First-principles data

| compound | case | method | remark | result |
|---|---|---|---|---|
| monoclinic hafnium oxide | oxygen-site carbon neighboring hafnium-site titanium (CO–TiHf), charge -2, on the O site with 4 Hf at 2.14 to 2.25 Å, atom: Ti with 1 C at 1.91 Å and 6 O at 2.00 to 2.44 Å, part of the defect | HSE06 ΔSCF on r2SCAN geometries | such values missed their lab check, which had only other elements | Ti 2p BE shift referenced to the titanium-on-hafnium defect with charge 0 -2.72 eV |
| amorphous ZrO₂ capacitor with TiN(001) electrodes and 5.2 excess O atoms per nm² | Ti atom (bonded to 5 N at 2.06 to 2.15 Å and 1 O at 2.15 Å; bonded to the added O; 2.2 Å into the electrode from the electrode's outer plane) at interstitial O (2.3 Å into the electrode from the electrode's outer plane) in a stack | LAK ΔSCF on r2SCAN geometries | atoms' shifts narrowly missed their lab check; one small model of the interface; includes a wider rearrangement of the stack; atoms move off their sites | Ti 2p BE shift vs. the same atom without the defect 0.05 eV |